DFT results

bare W(110), dichlorobis(cyclopentadienyl)hafnium adsorbed on a full inhibitor layer of acetic acid (bound by AcOH → C2H3O2* + ½ H2; 7.4 per nm²), less one molecule per cell,, 1.48 nm² cell
functional: r2SCAN+rVV10
remark: not checked against measurements
non-dissociative adsorption energy (negative if bound): -0.44 eV